Calculated properties

A Ge–Hf defect pair (Ge_Zr–Hf_Zr) in baddeleyite (ZrO2) (charge -1, spin 1/2, about C1 symmetry, nucleus: O with 1 Ge at 1.84 Å, 1 Zr at 2.07 Å and 1 Hf at 2.15 Å, 1.84 Å from the atom with the most spin) was studied in r2SCAN on HSE06 geometries (remark: this charge is never the stable one; in a test radical the isotropic part was over 25% off the all-electron value), where its isotropic ¹⁷O hyperfine constant A_iso equals -49.2 MHz and its A_dip(¹⁷O) (A∥ = A_iso + 2A_dip) equals -13.3 MHz.
A Ti–H defect pair (Ti_Hf–H_i) in ferroelectric orthorhombic HfO2 (charge -3, spin 1, about C1 symmetry, nucleus: O with 2 Hf at 1.99 to 2.06 Å and 1 Ti at 2.21 Å, 2.21 Å from the atom with the most spin) was studied in DFT-HSE06 (remark: the electron may be partly the host's own), where its isotropic ¹⁷O hyperfine constant A_iso equals 1.56 MHz, its A_dip(¹⁷O) (A∥ = A_iso + 2A_dip) equals -0.65 MHz, its C_Q(¹⁷O) equals 1.31 MHz, its asymmetry parameter η equals 0.74, its net unpaired spin inside the atomic Voronoi polyhedron equals 0.035 electrons and its site-projected net spin of p character (PAW sphere) equals 0.002 electrons.